## bare TiN(100) versus amorphous SiO2 with 4.1 OH per nm², initial uptake of tricarbonyl(trimethylenemethane)ruthenium after the inhibitor trichloro(propyl)silane (100 Pa; a full layer wherever it stays), precursor at 10 Pa
transition-state theory on optB88-vdW//r²SCAN+rVV10 (no better than guessing on published processes) results
remark: r2SCAN+rVV10 missed its lab check on sticking probabilities; first steps on ideal surfaces, not a film's selectivity; one patch of a glass that a learned potential made; the limits are for a further step that takes 1 s or no time; the reference surface relaxed to a lower form; the slab has a lower form; this approach missed its lab check on selectivity; uptake on TiN(100) is rough
lower limit of log10 of the uptake rate on TiN(100) over that on SiO2 (250 °C): -7.0
lower limit of log10 of the uptake rate on TiN(100) over that on SiO2 (350 °C): -7.8
upper limit of log10 of the uptake rate on TiN(100) over that on SiO2 (250 °C): -2.6
upper limit of log10 of the uptake rate on TiN(100) over that on SiO2 (350 °C): -0.2